Relaxed structures from a DFT study of Cu on Ga's site at the Ga core of the Lomer edge dislocation in GaP (F-43m)

They can include metastable forms and reference structures, such as a clean host or a free molecule. Learned potentials proposed many of the starting structures, and made any amorphous part.

The defect in the dipole's cell (CuGa279P280), relaxed in r2SCAN:
560
Lattice="19.1433 -19.3605 -1.9294 19.1434 19.3605 1.9258 0 0 15.4207" pbc="T T T"
Ga 9.009 -1.123 -0.071
Ga 11.403 -1.125 -0.071
Ga 19.176 -17.305 -0.002
P 17.37 -15.875 -0.002
P 21.189 -15.92 -0.002
Ga 19.649 -11.77 -0.002
Ga 23.487 -11.798 -0.002
Ga 15.902 -11.675 -0.001
Ga 12.144 -11.517 -0.002
P 25.486 -10.45 -0.002
P 21.584 -10.384 -0.002
P 10.207 -10.267 -0.003
P 14.072 -10.267 -0.001
P 17.811 -10.337 -0.001
Ga 8.346 -6.438 -0.022
Ga 12.067 -6.437 -0.023
Ga 15.826 -6.299 0.008
Ga 19.561 -6.215 0.002
Ga 23.431 -6.204 -0.001
Ga 27.372 -6.122 -0.002
Ga 31.33 -6.123 -0.002
P 10.206 -5.132 0.007
P 6.521 -5.024 0.002
P 13.893 -5.023 0.002
P 17.615 -4.834 0.001
P 21.441 -4.825 -0.001
P 25.341 -4.771 -0.002
P 33.36 -4.771 -0.003
P 29.351 -4.657 -0.003
Ga 5.351 -0.783 -0.007
Ga 15.062 -0.783 -0.009
Ga 1.491 -0.715 0
Ga 18.923 -0.715 -0.002
Ga 22.815 -0.674 -0.001
Ga 35.886 -0.674 -0.003
Ga 26.774 -0.581 -0.002
Ga 31.927 -0.581 -0.002
P 18.803 -18.655 1.923
Ga 21.396 -14.551 1.925
Ga 17.584 -14.513 1.925
P 23.403 -13.195 1.925
P 19.541 -13.14 1.925
P 15.835 -13.002 1.926
Ga 10.207 -8.977 1.927
Ga 14.047 -8.97 1.926
Ga 17.805 -8.995 1.926
Ga 21.584 -8.993 1.925
Ga 25.476 -9.018 1.925
Ga 29.351 -9.026 1.925
P 8.287 -7.704 1.926
P 12.127 -7.703 1.926
P 15.925 -7.625 1.926
P 19.67 -7.587 1.926
P 23.517 -7.609 1.925
P 27.413 -7.559 1.925
Cu 10.205 -4.036 1.927
Ga 6.818 -3.733 1.927
Ga 13.595 -3.733 1.927
Ga 17.346 -3.482 1.926
Ga 21.229 -3.451 1.926
Ga 25.199 -3.374 1.925
Ga 33.502 -3.374 1.925
Ga 29.351 -3.228 1.925
P 8.744 -2.372 1.926
P 11.669 -2.373 1.927
P 5.105 -2.141 1.927
P 15.308 -2.141 1.926
P 19.195 -2.073 1.926
P 23.104 -2.04 1.926
P 35.597 -2.04 1.924
P 27.138 -1.935 1.925
P 31.563 -1.935 1.925
Ga 7.864 1.852 1.927
Ga 12.55 1.851 1.927
Ga 3.893 2.016 1.927
Ga 16.521 2.016 1.926
Ga 20.382 2.056 1.926
Ga 24.17 2.111 1.926
Ga 34.532 2.112 1.924
Ga 27.701 2.566 1.925
Ga 31.001 2.566 1.925
P 10.208 2.999 1.927
P 5.991 3.342 1.927
P 14.423 3.342 1.927
P 18.369 3.44 1.926
P 22.189 3.485 1.926
P 25.756 3.76 1.925
P 32.945 3.76 1.925
P 29.351 4.111 1.925
Ga 8.266 7.425 1.927
Ga 12.148 7.425 1.927
Ga 16.071 7.561 1.927
Ga 19.909 7.59 1.926
Ga 23.656 7.685 1.926
Ga 27.414 7.843 1.924
P 10.207 8.89 1.927
P 14.071 8.91 1.927
P 17.974 8.975 1.927
P 21.747 9.023 1.926
P 25.486 9.093 1.926
Ga 19.996 13.145 1.93
Ga 23.731 13.061 1.934
Ga 16.127 13.156 1.928
P 18.116 14.535 1.927
P 21.942 14.526 1.929
Ga 15.826 -6.3 3.845
Ga 19.561 -6.215 3.849
P 10.209 -5.132 3.847
P 17.616 -4.835 3.85
P 3.536 0.661 3.85
P 16.878 0.661 3.848
Ga 19.176 -17.307 3.852
P 17.37 -15.876 3.851
P 21.19 -15.923 3.85
Ga 19.649 -11.771 3.853
Ga 23.486 -11.798 3.853
Ga 15.902 -11.676 3.853
Ga 12.144 -11.517 3.855
P 25.486 -10.45 3.852
P 21.584 -10.384 3.852
P 10.207 -10.267 3.856
P 14.072 -10.267 3.853
P 17.811 -10.337 3.853
Ga 8.347 -6.437 3.875
Ga 12.069 -6.438 3.875
Ga 23.431 -6.204 3.851
Ga 27.372 -6.123 3.852
Ga 31.33 -6.123 3.852
P 6.521 -5.023 3.851
P 13.893 -5.024 3.851
P 21.441 -4.825 3.852
P 25.341 -4.771 3.852
P 33.36 -4.771 3.852
P 29.351 -4.657 3.853
Ga 9.009 -1.123 3.924
Ga 11.403 -1.123 3.924
Ga 5.351 -0.783 3.862
Ga 15.062 -0.783 3.861
Ga 1.491 -0.715 3.855
Ga 18.923 -0.715 3.854
Ga 22.816 -0.674 3.852
Ga 35.886 -0.674 3.851
Ga 26.775 -0.581 3.852
Ga 31.927 -0.581 3.851
P 7.417 0.544 3.858
P 12.996 0.544 3.858
P 20.755 0.705 3.851
P 24.647 0.775 3.852
P 34.055 0.776 3.85
P 28.23 1.284 3.852
P 30.472 1.284 3.852
Ga 10.207 4.465 3.856
Ga 6.15 4.724 3.856
Ga 14.264 4.724 3.856
Ga 18.162 4.809 3.854
Ga 21.975 4.847 3.853
Ga 25.659 5.083 3.852
Ga 33.042 5.083 3.852
Ga 29.351 5.358 3.852
P 8.246 5.98 3.855
P 12.168 5.98 3.855
P 16.155 6.165 3.854
P 20.017 6.22 3.853
P 23.723 6.358 3.853
P 27.417 6.561 3.852
P 31.284 6.562 3.852
Ga 14.082 10.342 3.854
Ga 17.974 10.366 3.854
Ga 21.753 10.366 3.853
Ga 25.51 10.39 3.853
P 23.633 11.736 3.853
P 12.145 11.801 3.854
P 16.041 11.751 3.854
P 19.887 11.773 3.853
Ga 18.329 15.909 3.854
Ga 22.211 15.878 3.853
P 20.362 17.287 3.853
P 18.795 -18.652 5.78
Ga 21.397 -14.553 5.779
Ga 17.584 -14.514 5.779
P 23.402 -13.195 5.78
P 19.541 -13.141 5.779
P 15.836 -13.003 5.78
Ga 10.207 -8.987 5.793
Ga 14.063 -8.982 5.787
Ga 17.806 -8.992 5.777
Ga 21.584 -8.992 5.778
Ga 25.477 -9.018 5.779
Ga 29.351 -9.026 5.779
P 8.278 -7.728 5.797
P 12.137 -7.728 5.797
P 15.927 -7.62 5.775
P 19.672 -7.586 5.778
P 23.518 -7.608 5.779
P 27.413 -7.559 5.78
Ga 10.207 -3.902 5.774
Ga 6.593 -3.716 5.781
Ga 13.822 -3.716 5.781
Ga 17.447 -3.481 5.781
Ga 21.27 -3.452 5.781
Ga 25.214 -3.373 5.78
Ga 33.488 -3.373 5.78
Ga 29.351 -3.225 5.78
P 8.462 -2.426 5.796
P 11.953 -2.426 5.796
P 4.934 -2.127 5.783
P 15.48 -2.126 5.782
P 19.269 -2.066 5.78
P 23.132 -2.037 5.78
P 35.569 -2.037 5.779
P 27.147 -1.933 5.779
P 31.555 -1.933 5.779
Ga 7.864 1.85 5.793
Ga 12.551 1.85 5.793
Ga 3.894 2.011 5.782
Ga 16.521 2.011 5.78
Ga 20.382 2.053 5.779
Ga 24.17 2.11 5.78
Ga 34.532 2.111 5.778
Ga 27.701 2.566 5.779
Ga 31.001 2.566 5.779
P 10.208 2.999 5.784
P 5.99 3.341 5.784
P 14.424 3.341 5.784
P 18.368 3.437 5.779
P 22.188 3.484 5.779
P 25.756 3.76 5.779
P 32.946 3.76 5.779
P 29.351 4.111 5.779
Ga 8.266 7.426 5.782
Ga 12.148 7.426 5.782
Ga 16.071 7.562 5.781
Ga 19.909 7.59 5.78
Ga 23.656 7.685 5.779
Ga 27.414 7.843 5.781
P 10.207 8.89 5.782
P 14.071 8.91 5.781
P 17.974 8.975 5.781
P 21.747 9.023 5.779
P 25.486 9.093 5.78
Ga 19.997 13.145 5.777
Ga 23.732 13.061 5.771
Ga 16.128 13.156 5.78
P 18.117 14.535 5.78
P 21.942 14.526 5.778
Ga 19.174 -17.305 7.708
P 17.368 -15.874 7.708
P 21.186 -15.919 7.708
Ga 19.651 -11.771 7.707
Ga 23.486 -11.798 7.707
Ga 15.908 -11.681 7.711
Ga 12.148 -11.522 7.712
P 21.585 -10.383 7.706
P 25.486 -10.449 7.707
P 10.207 -10.277 7.717
P 14.078 -10.275 7.713
P 17.813 -10.337 7.706
Ga 8.304 -6.421 7.711
Ga 12.11 -6.421 7.711
Ga 15.859 -6.312 7.708
Ga 19.579 -6.22 7.708
Ga 23.44 -6.206 7.708
Ga 27.375 -6.123 7.707
Ga 31.327 -6.123 7.707
P 10.207 -5.156 7.717
P 6.47 -5.026 7.708
P 13.945 -5.026 7.708
P 17.644 -4.84 7.708
P 21.457 -4.828 7.708
P 25.348 -4.771 7.707
P 33.354 -4.771 7.707
P 29.351 -4.656 7.707
Ga 8.998 -1.182 7.717
Ga 11.416 -1.182 7.717
Ga 5.333 -0.789 7.712
Ga 15.081 -0.788 7.711
Ga 1.478 -0.716 7.71
Ga 18.936 -0.716 7.709
Ga 22.823 -0.674 7.708
Ga 35.879 -0.674 7.706
Ga 26.778 -0.581 7.707
Ga 31.924 -0.581 7.707
P 7.429 0.525 7.712
P 12.984 0.524 7.712
P 3.526 0.667 7.71
P 16.887 0.667 7.709
P 20.763 0.709 7.708
P 24.651 0.777 7.707
P 34.051 0.778 7.706
P 28.23 1.285 7.707
P 30.471 1.285 7.707
Ga 10.207 4.465 7.712
Ga 6.149 4.724 7.711
Ga 14.265 4.724 7.711
Ga 18.161 4.807 7.707
Ga 21.974 4.846 7.707
Ga 25.658 5.082 7.707
Ga 33.043 5.082 7.707
Ga 29.351 5.357 7.708
P 8.245 5.98 7.71
P 12.169 5.98 7.71
P 16.155 6.165 7.709
P 20.017 6.219 7.707
P 23.722 6.357 7.707
P 27.417 6.559 7.708
P 31.285 6.56 7.708
Ga 14.081 10.343 7.708
Ga 17.974 10.368 7.707
Ga 21.752 10.368 7.704
Ga 25.496 10.378 7.713
P 23.631 11.74 7.701
P 12.145 11.802 7.709
P 16.04 11.752 7.708
P 19.885 11.774 7.705
Ga 18.288 15.908 7.709
Ga 22.111 15.879 7.709
P 20.289 17.294 7.708
P 18.795 -18.651 9.637
Ga 21.396 -14.552 9.637
Ga 17.587 -14.516 9.637
P 23.402 -13.194 9.635
P 19.541 -13.139 9.637
P 15.839 -13.007 9.637
Ga 10.207 -8.975 9.637
Ga 14.063 -8.976 9.636
Ga 17.815 -8.999 9.636
Ga 21.589 -8.995 9.635
Ga 25.479 -9.019 9.635
Ga 29.351 -9.026 9.635
P 8.275 -7.712 9.637
P 12.139 -7.712 9.636
P 15.939 -7.627 9.636
P 19.679 -7.589 9.636
P 23.522 -7.61 9.635
P 27.414 -7.559 9.635
Ga 10.207 -3.88 9.637
Ga 6.583 -3.719 9.637
Ga 13.831 -3.718 9.637
Ga 17.454 -3.483 9.636
Ga 21.275 -3.453 9.636
Ga 25.216 -3.374 9.635
Ga 33.485 -3.374 9.635
Ga 29.351 -3.225 9.635
P 8.452 -2.424 9.637
P 11.962 -2.425 9.637
P 4.926 -2.128 9.638
P 15.487 -2.127 9.636
P 19.275 -2.066 9.636
P 23.136 -2.036 9.636
P 35.565 -2.036 9.635
P 27.148 -1.932 9.635
P 31.553 -1.932 9.635
Ga 7.861 1.844 9.637
Ga 12.554 1.843 9.637
Ga 3.889 2.016 9.638
Ga 16.525 2.016 9.636
Ga 20.384 2.055 9.636
Ga 24.17 2.11 9.635
Ga 34.531 2.111 9.634
Ga 27.7 2.565 9.635
Ga 31.002 2.565 9.635
P 10.207 2.997 9.637
P 5.989 3.339 9.637
P 14.424 3.339 9.637
P 18.372 3.441 9.637
P 22.19 3.485 9.635
P 25.756 3.759 9.634
P 32.946 3.759 9.634
P 29.351 4.11 9.635
Ga 8.266 7.426 9.637
Ga 12.148 7.426 9.636
Ga 16.071 7.562 9.636
Ga 19.908 7.589 9.635
Ga 23.65 7.679 9.637
Ga 27.41 7.838 9.638
P 10.207 8.891 9.637
P 14.071 8.911 9.636
P 17.973 8.976 9.635
P 21.745 9.024 9.633
P 25.48 9.085 9.639
Ga 23.699 13.048 9.635
Ga 19.978 13.14 9.636
Ga 16.118 13.154 9.636
P 18.1 14.533 9.636
P 21.913 14.52 9.635
Ga 19.177 -17.307 11.566
P 17.371 -15.876 11.566
P 21.19 -15.922 11.565
Ga 19.65 -11.769 11.565
Ga 23.487 -11.798 11.564
Ga 15.908 -11.68 11.563
Ga 12.148 -11.521 11.561
P 21.585 -10.383 11.565
P 25.487 -10.449 11.564
P 10.207 -10.277 11.557
P 14.077 -10.274 11.56
P 17.812 -10.335 11.567
Ga 8.304 -6.422 11.563
Ga 12.11 -6.421 11.562
Ga 15.859 -6.312 11.565
Ga 19.579 -6.22 11.564
Ga 23.44 -6.206 11.563
Ga 27.375 -6.123 11.563
Ga 31.327 -6.123 11.563
P 10.207 -5.157 11.558
P 6.47 -5.026 11.566
P 13.944 -5.026 11.566
P 17.644 -4.84 11.564
P 21.457 -4.828 11.564
P 25.348 -4.771 11.563
P 33.354 -4.771 11.563
P 29.351 -4.656 11.563
Ga 8.998 -1.182 11.557
Ga 11.416 -1.182 11.557
Ga 5.333 -0.789 11.564
Ga 15.08 -0.788 11.562
Ga 1.478 -0.716 11.565
Ga 18.936 -0.716 11.563
Ga 22.822 -0.674 11.563
Ga 35.879 -0.674 11.562
Ga 26.777 -0.581 11.563
Ga 31.924 -0.581 11.563
P 7.429 0.525 11.562
P 12.984 0.524 11.562
P 3.526 0.667 11.565
P 16.887 0.667 11.564
P 20.763 0.709 11.564
P 24.651 0.777 11.564
P 34.051 0.778 11.562
P 28.23 1.285 11.563
P 30.471 1.285 11.563
Ga 10.207 4.466 11.562
Ga 6.149 4.725 11.563
Ga 14.265 4.725 11.562
Ga 18.161 4.809 11.565
Ga 21.971 4.844 11.564
Ga 25.655 5.078 11.563
Ga 33.046 5.079 11.563
Ga 29.351 5.355 11.563
P 8.245 5.981 11.564
P 12.169 5.981 11.564
P 16.155 6.166 11.564
P 20.017 6.221 11.565
P 23.719 6.353 11.564
P 27.415 6.554 11.563
P 31.287 6.554 11.563
Ga 14.079 10.341 11.564
Ga 17.969 10.365 11.564
Ga 21.743 10.362 11.563
Ga 25.494 10.384 11.563
P 23.619 11.733 11.563
P 12.144 11.801 11.564
P 16.035 11.75 11.564
P 19.878 11.771 11.564
Ga 18.283 15.907 11.564
Ga 22.103 15.877 11.564
P 20.283 17.294 11.564
P 18.803 -18.655 13.494
Ga 21.397 -14.551 13.491
Ga 17.584 -14.512 13.492
P 23.403 -13.195 13.491
P 19.541 -13.14 13.492
P 15.836 -13.002 13.493
Ga 10.207 -8.987 13.481
Ga 14.062 -8.981 13.487
Ga 17.806 -8.991 13.496
Ga 21.584 -8.992 13.493
Ga 25.477 -9.018 13.492
Ga 29.351 -9.026 13.491
P 8.277 -7.728 13.477
P 12.136 -7.728 13.476
P 15.927 -7.62 13.499
P 19.672 -7.585 13.494
P 23.518 -7.608 13.492
P 27.413 -7.559 13.491
Ga 10.207 -3.902 13.5
Ga 6.593 -3.716 13.493
Ga 13.822 -3.716 13.493
Ga 17.446 -3.481 13.49
Ga 21.27 -3.452 13.491
Ga 25.214 -3.373 13.49
Ga 33.488 -3.373 13.49
Ga 29.351 -3.225 13.49
P 8.461 -2.426 13.478
P 11.952 -2.426 13.478
P 4.934 -2.127 13.493
P 15.48 -2.126 13.491
P 19.269 -2.066 13.492
P 23.132 -2.036 13.492
P 35.569 -2.036 13.49
P 27.146 -1.933 13.491
P 31.555 -1.933 13.491
Ga 12.55 1.85 13.481
Ga 7.863 1.85 13.481
Ga 3.894 2.012 13.494
Ga 16.521 2.011 13.492
Ga 20.381 2.053 13.493
Ga 24.169 2.109 13.493
Ga 34.533 2.11 13.491
Ga 27.7 2.565 13.491
Ga 31.002 2.565 13.491
P 10.208 3 13.49
P 5.99 3.342 13.49
P 14.424 3.341 13.49
P 18.368 3.438 13.494
P 22.187 3.484 13.493
P 25.755 3.758 13.492
P 32.947 3.758 13.492
P 29.351 4.109 13.491
Ga 8.266 7.426 13.492
Ga 12.148 7.426 13.492
Ga 16.07 7.562 13.492
Ga 19.908 7.591 13.493
Ga 23.65 7.68 13.489
Ga 27.41 7.839 13.488
P 10.207 8.891 13.492
P 14.071 8.911 13.493
P 17.973 8.976 13.493
P 21.745 9.025 13.494
P 25.48 9.086 13.487
Ga 23.699 13.048 13.492
Ga 19.978 13.14 13.492
Ga 16.118 13.154 13.492
P 18.1 14.533 13.492
P 21.913 14.52 13.492
P 7.417 0.544 15.416
P 12.996 0.543 15.416
P 3.536 0.661 15.426
P 16.878 0.661 15.424
P 20.755 0.705 15.422
P 24.647 0.775 15.42
P 34.055 0.776 15.419
P 28.23 1.283 15.419
P 30.472 1.284 15.419
Ga 10.207 4.465 15.418
Ga 6.151 4.725 15.418
Ga 14.264 4.724 15.418
Ga 18.161 4.809 15.42
Ga 21.974 4.847 15.42
Ga 25.658 5.082 15.418
Ga 33.043 5.083 15.418
Ga 29.351 5.358 15.418
P 8.246 5.98 15.42
P 12.168 5.98 15.419
P 16.154 6.165 15.42
P 20.017 6.22 15.42
P 23.722 6.358 15.419
P 27.417 6.56 15.418
P 31.285 6.56 15.417
Ga 14.081 10.342 15.421
Ga 17.973 10.367 15.421
Ga 21.752 10.369 15.423
Ga 25.495 10.378 15.413
P 23.631 11.741 15.425
P 12.145 11.802 15.42
P 16.039 11.752 15.421
P 19.885 11.774 15.422
Ga 18.288 15.908 15.419
Ga 22.111 15.879 15.418
P 20.288 17.295 15.42
